[Ge(H2PO4)2(OH)2(H2O)](aq) + H2O ⇌ [Ge(H2PO4)2(OH)3(H2O)]⁻(aq) + H⁺(aq), ligand, in any protonation state: phosphate / ωB97M-V/SMD//B3LYP-D4 with 12 explicit outer waters (remark: this method missed its lab check; the method's mean absolute error on like measurements is 1.6 log units; a species may have a lower form) / pKa (25 °C) 0.6 / standard reaction Gibbs energy at 25 °C 3.6 kJ/mol
acid–base equilibrium [Ti(C6H5O2)(OH)(H2O)4]²⁺ ⇌ H⁺ + [Ti(C6H4O2)(OH)(H2O)4]⁺ in aqueous medium, ligand, in any protonation state: catecholate / ωB97M-V/SMD//B3LYP-D4 with 12 explicit outer waters (remark: this method missed its lab check; the method's mean absolute error on like measurements is 1.6 log units) / pKa (25 °C) 0.5 / standard reaction Gibbs energy at 25 °C 2.7 kJ/mol
the aqueous equilibrium [Mn(C2HO4)(H2O)4]⁺ ⇌ [Mn(C2O4)(H2O)4] + H⁺, ligand, in any protonation state: oxalate / r2SCAN-D4/SMD//B3LYP-D4 with 12 explicit outer waters (remark: the same calculation in ωB97M-V/SMD missed its lab check; the method's mean absolute error on like measurements is 2.6 log units) / pKa (25 °C) -2.4
loss of H⁺ from the neutral complex [Au(C2H4NO2)(H2O)] to give [Au(C2H4NO2)(OH)]⁻ in water, ligand, in any protonation state: glycinate / r2SCAN-D4/SMD//B3LYP-D4 with no outer waters and a literature proton hydration energy (remark: the same calculation in ωB97M-V/SMD missed its lab check; the method's mean absolute error on like measurements is 4.0 log units) / pKa (25 °C) 4.5
H⁺ release from [Y(C4H5O6)(H2O)6]²⁺ yielding [Y(C4H4O6)(H2O)5]⁺ + H2O in water, ligand, in any protonation state: L-tartrate / PBE0-D3(BJ)/SMD//B3LYP-D4 with 12 explicit outer waters (remark: the same calculation in ωB97M-V/SMD missed its lab check; the method's mean absolute error on like measurements is 2.2 log units) / pKa (25 °C) -1.2
reaction [Co(C4H4O6)(H2O)4]⁺ ⇌ [Co(C4H3O6)(H2O)3] + H2O + H⁺ in aqueous solution, ligand, in any protonation state: L-tartrate / LC-ωPBE-D3(BJ)/SMD//B3LYP-D4 with no outer waters and a literature proton hydration energy (remark: the same calculation in ωB97M-V/SMD missed its lab check; the method's mean absolute error on like measurements is 4.1 log units) / pKa (25 °C) -2.1
aqueous equilibrium [Sr(C2H5O7P2)(H2O)7]⁻ ⇌ [Sr(C2H4O7P2)(H2O)5]²⁻ + 2 H2O + H⁺, ligand, in any protonation state: 1-hydroxyethane-1,1-diphosphonate / r2SCAN-D4/SMD//B3LYP-D4 with no outer waters and a literature proton hydration energy (remark: the same calculation in ωB97M-V/SMD missed its lab check; the method's mean absolute error on like measurements is 4.0 log units) / pKa (25 °C) 13.1
aqueous equilibrium [As(C2H4NO2)(OH)5]⁻ ⇌ [AsO3(C2H4NO2)]²⁻ + 2 H2O + H⁺, ligand, in any protonation state: glycinate / r2SCAN-D4/SMD//B3LYP-D4 with no outer waters and a literature proton hydration energy (remark: the same calculation in ωB97M-V/SMD missed its lab check; the method's mean absolute error on like measurements is 4.0 log units) / pKa (25 °C) 10.6
the aqueous equilibrium [Bi(C2H5NO2)(OH)(H2O)3]²⁺ + H2O ⇌ [Bi(C2H4NO2)(OH)(H2O)4]⁺ + H⁺, ligand, in any protonation state: glycinate / ωB97M-V/SMD//B3LYP-D4 with 12 explicit outer waters (remark: this method missed its lab check; the method's mean absolute error on like measurements is 1.6 log units) / pKa (25 °C) 2.2 / standard reaction Gibbs energy at 25 °C 12.8 kJ/mol
[Ru(C3H2O4)(H2O)4](aq) + H2O ⇌ [Ru(C3H2O4)(OH)(H2O)4]⁻(aq) + H⁺(aq), ligand, in any protonation state: malonate / r2SCAN-D4/SMD//B3LYP-D4 with no outer waters and a literature proton hydration energy (remark: the same calculation in ωB97M-V/SMD missed its lab check; the method's mean absolute error on like measurements is 4.0 log units) / pKa (25 °C) 15.2
dissociation of [Co(SO4)(H2O)5]⁺ into [Co(SO4)(OH)(H2O)4] and H⁺ in aqueous solution, ligand, in any protonation state: sulfate / ωB97M-V/SMD//B3LYP-D4 with no outer waters and a literature proton hydration energy (remark: this method missed its lab check; the method's mean absolute error on like measurements is 4.1 log units) / pKa (25 °C) -2.7 / standard reaction Gibbs energy at 25 °C -15.4 kJ/mol
dissociation of [Pt(NO3)(H2O)3]⁺ into [Pt(NO3)(OH)(H2O)2] and H⁺ in aqueous solution, ligand, in any protonation state: nitrate / PBE0-D3(BJ)/SMD//B3LYP-D4 with no outer waters and a literature proton hydration energy (remark: the same calculation in ωB97M-V/SMD missed its lab check; the method's mean absolute error on like measurements is 4.1 log units) / pKa (25 °C) 0.5
the aqueous equilibrium [Fe(C5H7O2)(H2O)4]⁺ ⇌ [Fe(C5H7O2)(OH)(H2O)2] + H2O + H⁺, ligand, in any protonation state: acetylacetonate / PBE0-D3(BJ)/SMD//B3LYP-D4 with no outer waters and a literature proton hydration energy (remark: the same calculation in ωB97M-V/SMD missed its lab check; the method's mean absolute error on like measurements is 4.1 log units) / pKa (25 °C) 11.7
formation of [TeO3]²⁻ from [TeO2(OH)(H2O)]⁻ in water with release of H2O and H⁺ / r2SCAN-D4/SMD//B3LYP-D4 with 12 explicit outer waters (remark: the same calculation in ωB97M-V/SMD missed its lab check; the method's mean absolute error on like measurements is 2.6 log units) / pKa (25 °C) 8.5
dissociation of [Ba(NO3)(H2O)8]⁺ into [Ba(NO3)(OH)(H2O)7] and H⁺ in aqueous solution, ligand, in any protonation state: nitrate / ωB97M-V/SMD//B3LYP-D4 with 12 explicit outer waters (remark: this method missed its lab check; the method's mean absolute error on like measurements is 1.6 log units) / pKa (25 °C) 17.9 / standard reaction Gibbs energy at 25 °C 102.1 kJ/mol
dissociation of [Cd(H3SiO4)(H2O)5]⁺ into [Cd(H3SiO4)(OH)(H2O)4] and H⁺ in aqueous solution, ligand, in any protonation state: silicate / ωB97M-V/SMD//B3LYP-D4 with 12 explicit outer waters (remark: this method missed its lab check; the method's mean absolute error on like measurements is 1.6 log units) / pKa (25 °C) 9.2 / standard reaction Gibbs energy at 25 °C 52.5 kJ/mol
H⁺ release from [Bi(H3SiO4)(H2O)7]²⁺ yielding [Bi(H3SiO4)(OH)(H2O)5]⁺ + H2O in water, ligand, in any protonation state: silicate / ωB97M-V/SMD//B3LYP-D4 with no outer waters and a literature proton hydration energy (remark: this method missed its lab check; the method's mean absolute error on like measurements is 4.1 log units) / pKa (25 °C) -0.4 / standard reaction Gibbs energy at 25 °C -2.4 kJ/mol
the aqueous equilibrium [Cd(C3H2O4)(H2O)6] ⇌ [Cd(C3H2O4)(OH)(H2O)3]⁻ + 2 H2O + H⁺, ligand, in any protonation state: malonate / ωB97M-V/SMD//B3LYP-D4 with no outer waters and a literature proton hydration energy (remark: this method missed its lab check; the method's mean absolute error on like measurements is 4.1 log units) / pKa (25 °C) 9.1 / standard reaction Gibbs energy at 25 °C 51.7 kJ/mol
the aqueous equilibrium [Te(C4H3O6)(OH)4]⁻ ⇌ [Te(C4H2O6)(OH)4]²⁻ + H⁺, ligand, in any protonation state: L-tartrate / PBE0-D3(BJ)/SMD//B3LYP-D4 with no outer waters and a literature proton hydration energy (remark: the same calculation in ωB97M-V/SMD missed its lab check; the method's mean absolute error on like measurements is 4.1 log units) / pKa (25 °C) 4.0